NaLuS<sub>2</sub> (sodium lutetium sulfide) (R-3m, No. 166) by r²SCAN -> calculated smallest direct band-gap energy E<sub>g</sub>,dir 3.67 eV
PbHg2F6 (I4/mmm) by HSE06 -> calculated smallest direct band-gap energy E<sub>g</sub>,dir 3.67 eV
NaYSi<sub>2</sub>O<sub>4</sub>(OH)<sub>4</sub> (I-4, No. 82) by r2SCAN+rVV10 -> calculated smallest direct band-gap energy E<sub>g</sub>,dir 6.39 eV
Ba<sub>2</sub>Ag<sub>2</sub>FeO<sub>2</sub>Se<sub>2</sub> (I4/mmm, No. 139) by GGA-PBEsol -> calculated smallest direct band-gap energy E<sub>g</sub>,dir 0.26 eV
KLu<sub>3</sub>O<sub>5</sub> (Pmn2<sub>1</sub>, No. 31) by r2SCANh -> calculated smallest direct band-gap energy E<sub>g</sub>,dir 5.28 eV, theoretical density 8.19 g/cm^3
Ca(OH)Br·H<sub>2</sub>O (Pmm2, No. 25) by r2SCAN+D3 -> calculated smallest direct band-gap energy E<sub>g</sub>,dir 4.33 eV
wurtzite-stannite Ag<sub>2</sub>HgGeS<sub>4</sub> by HSE06 -> calculated smallest direct band-gap energy E<sub>g</sub>,dir 1.35 eV
ZnGa<sub>2</sub>SnAs<sub>4</sub> (I-4, No. 82) by HSE06 -> calculated smallest direct band-gap energy E<sub>g</sub>,dir 0.88 eV
RaBaTh<sub>2</sub>O<sub>6</sub> (Fm-3m, No. 225) by HSE06 -> calculated smallest direct band-gap energy E<sub>g</sub>,dir 4.49 eV, theoretical density 8.00 g/cm^3, ΔE vs. competing phases 78 meV atom⁻¹
Ir<sub>5</sub>Sb<sub>3</sub>Te<sub>5</sub>Se<sub>2</sub> (Cm, No. 8) by HSE06 -> calculated smallest direct band-gap energy E<sub>g</sub>,dir 0.90 eV
AuAlS<sub>2</sub> (I-42d, No. 122) by HSE06 -> calculated smallest direct band-gap energy E<sub>g</sub>,dir 1.91 eV
Cd4Ga3Al5S16 (I-4) by r2SCANh -> calculated smallest direct band-gap energy E<sub>g</sub>,dir 3.85 eV, theoretical density 3.41 g/cm^3, ΔE vs. competing phases 2 meV atom⁻¹
Hg<sub>4</sub>O<sub>2</sub>BrF (C2, No. 5) by HSE06 -> calculated smallest direct band-gap energy E<sub>g</sub>,dir 2.81 eV
La2BrCl2 (P-3m1) by HSEsol -> calculated smallest direct band-gap energy E<sub>g</sub>,dir 1.12 eV, theoretical density 4.29 g/cm^3, ΔE vs. competing phases 80 meV atom⁻¹
FeOF (iron oxyfluoride) (P31m, No. 157) by r2SCAN+U -> calculated smallest direct band-gap energy E<sub>g</sub>,dir 2.79 eV
NaTcO(PO<sub>4</sub>) (C2/c, No. 15) by HSE06 -> calculated smallest direct band-gap energy E<sub>g</sub>,dir 2.64 eV, theoretical density 4.16 g/cm^3
LuAgTeSe (P2<sub>1</sub>2<sub>1</sub>2<sub>1</sub>, No. 19) by HSE06 -> calculated smallest direct band-gap energy E<sub>g</sub>,dir 1.68 eV
MnTi<sub>2</sub>O<sub>4</sub> (P4<sub>1</sub>, No. 76) by r2SCAN+U -> calculated smallest direct band-gap energy E<sub>g</sub>,dir 1.22 eV
Ca<sub>2</sub>ThS<sub>3</sub> (P6<sub>3</sub>/mmc, No. 194) by HSE06 -> calculated smallest direct band-gap energy E<sub>g</sub>,dir 0.46 eV
Ca<sub>2</sub>Sb (I4/mmm, No. 139) by r2SCANh -> calculated smallest direct band-gap energy E<sub>g</sub>,dir 0.67 eV, theoretical density 3.54 g/cm^3 [measured: Ca2Sb (I4mm): density = 3.65 g/cm³ (single crystal)]
RbCuPdSe<sub>5</sub> (P2<sub>1</sub>/m, No. 11) by HSE06 -> calculated smallest direct band-gap energy E<sub>g</sub>,dir 1.85 eV
SrCd2I6 (P-3m1) by HSE06 -> calculated smallest direct band-gap energy E<sub>g</sub>,dir 3.52 eV
NaErO<sub>2</sub> (C2/c, No. 15) by GGA-PBE (remark: 4f levels left out) -> calculated smallest direct band-gap energy E<sub>g</sub>,dir 4.05 eV
Au2SnBr8 (C2/m) by HSE06 -> calculated smallest direct band-gap energy E<sub>g</sub>,dir 1.25 eV